Computed values

| formula | symmetry | system | method | density of states within about 0.4 eV of the Fermi level [states/eV per atom] | spin polarisation near the Fermi level [%] | net spin moment of the cell [μB] | largest spin moment on one atom [μB] |
|---|---|---|---|---|---|---|---|
| ordered ScVGe0.5Si0.5 | P4mm, no. 99 | Ga dopant on a Ge site, 1 in 4 | PBEsol | 0.851 | 1.19 | 2.345 | 0.137 |
| CaCoGe2Ni | I-4m2, no. 119 | Fe dopant on a Co site, 1 in 5 | HISS | 0.296 | 17.36 | 8.853 | 2.992 |